- C located at the Σ5 (001) twist grain boundary of bcc Mo, area per solute atom of 0.99 nm²: r2SCAN (remark: only its sign was checked against measurements) solute-induced change in the work of separation per solute atom in the Rice-Wang model, lowest-energy site on either fracture surface (negative = embrittling) 0.21 eV, solute-induced change in work of separation, with the solute at its most stable site on either fracture surface 0.03 J/m2